{"formula": "H2AlCl5", "sg": "P1", "xc": "rVV10", "mean electron effective mass [m_e]": 0.47}
{"formula": "NbVO5", "sg": "Ama2", "xc": "DFT-PBEsol", "mean electronic relative permittivity": 3.658, "long-wavelength refractive index (mean over directions)": 1.913}
{"formula": "Cs2SeI4", "sg": "I4/mmm", "case": "-2.4% (001) biaxial strain", "xc": "DD-RSH-CAM", "theoretical band gap [eV]": 3.42}
{"formula": "cubic perovskite cesium magnesium chloride", "sg": "Pm-3m", "xc": "PET-MAD-S 1.6 (machine-learned potential)", "formation energy [eV/atom]": -2.27}
{"formula": "TaAu", "sg": "Pmmn", "xc": "rSCAN", "density of states within about 0.2 eV of the Fermi level [states/eV per atom]": 0.460, "mean Fermi velocity [10⁵ m/s]": 4.457}
{"formula": "ordered Sr2As0.5P0.5", "sg": "Cmcm", "xc": "DFT-HSE06", "volume [Å³/atom]": 32.1}
{"formula": "MoO3 (molybdenum(VI) oxide)", "sg": "Pbcm", "xc": "PET-OMAD-S (machine-learned potential)", "highest zone-centre vibration of the computed cell [cm⁻¹]": 992.4}
{"formula": "CGe3Si", "sg": "Imm2", "xc": "DFT (LDA)", "volume [Å³/atom]": 16.8}